In2Al2SeS5 [C2] / PBEsol / mean atomic volume: 20.0 Å^3/atom